Simulation summary

## (11-20)-oriented WC-type CrC surface, 5.3 Å thin film
PW91 results
remark: doubtful
density of states within about 0.2 eV of the Fermi level: 0.730 states/eV per atom

## monoclinic Ge3Si7C2 in Cm
GFN1-xTB (tight binding) results
density of states within about 0.4 eV of the Fermi level: 0.117 states/eV per atom
shear modulus (Hill average): 51.08 GPa
Young's modulus (Hill average): 131.1 GPa
Poisson's ratio (Hill average): 0.283
Vickers hardness (empirical estimate): 7.713 GPa
longitudinal speed of sound in a polycrystal: 7.149 km/s

## trigonal Al2Ga2Sb3P in P3m1
PET-OMAD-S (machine-learned potential) results
formation energy: -0.17 eV/atom

## PtPd2SeS5, atomically thin sheet
DFT (PBEsol) results
remark: doubtful: the cell and its end members may not have kept one structure
energy of mixing from Pt3SeS5 and Pd3SeS5 as such sheets: 0.037 meV/atom

## (010)-oriented monoclinic ZrHfO4 surface in P21/c, 9.8 Å thin film
DFT (PBEsol) results
ionization potential: 7.66 eV

## orthorhombic La2B3C in Amm2
r2SCAN meta-GGA results
formation energy: 0.17 eV/atom

## orthorhombic FeSbO4 in F222, neutral O-site vacancy (next to 2 Fe and 1 Sb), 36 atoms/cell
DFT (PBE) results
net spin moment of the cell: 0.000 μB
largest spin moment on one atom: 3.588 μB

## Bi4AsTe3SeBr in Cm
PET-OMat-S+D3(BJ) (machine-learned potential) results
volume: 31.4 Å³/atom

## Al5Mg, slab model of the (010) surface, ~7 Å thick ({110} of the parent cubic lattice), outermost Al replaced by Zn
DFT (PBEsol) results
work function: 3.99 eV

## orthorhombic Ni2Pd3PtSi3 in Amm2
PET-OMat-S (machine-learned potential) results
shear modulus (Hill average): 56.87 GPa
Young's modulus (Hill average): 154.3 GPa
Poisson's ratio (Hill average): 0.357
longitudinal speed of sound in a polycrystal: 5.099 km/s
transverse speed of sound in a polycrystal: 2.406 km/s
elastic Debye temperature: 339.0 K

## cubic GaAuLi2 in F-43m, neutral antisite Li on the Ga sublattice, 32-atom cell, chemical potentials of the pure elements
r2SCAN meta-GGA results
remark: doubtful: it includes the strain energy of another functional's geometry
formation energy: 0.54 eV

## LaSe, slab model of the (110) surface, approximately 8 Å thick, with Y on the outermost La sites
DFT (PBEsol) results
work function: 3.06 eV